CaMgGe3O8 (R-3m, rhombohedral), (0001) surface / r²SCAN (remark: may be polar) / surface energy: 1.72 J/m2